Computed values

| Crystal | Space group | System | Functional | Remark | out-of-plane strain ε_⊥ for the (0001) orientation [%] |
|---|---|---|---|---|---|
| rhombohedral B2NP | #160 | biaxially strained by +1% in the (0001) plane | DFT-PBE | - | -0.233 |
| hexagonal ReMo2WSe8 | #187 | biaxially strained by +2% in the (0001) plane | PBE+D3(BJ) | - | -0.970 |
| tsumoite (bismuth monotelluride) | - | biaxially strained by +2.4% in the (0001) plane | PBE+D3(BJ) | - | -2.668 |
| L11 PdPt | - | biaxially strained by -2% in the (0001) plane | DFT-PBEsol | - | 2.201 |
| Hg5S3Se2 | R3m | -1% biaxial strain in the (0001) plane | DFT-PBEsol | - | 0.946 |
| rhombohedral NiPt3Ti4Ge4 | #160 | biaxially strained by +3% in the (0001) plane | DFT-r2SCAN | - | -2.057 |
| Co3Cu4 | R-3m | +1% biaxial strain in the (0001) plane | DFT-PBEsol | - | -0.609 |
| hexagonal CoIr | #194 | biaxially strained by +1.2% in the (0001) plane | DFT-PBE | not the ground state | -0.579 |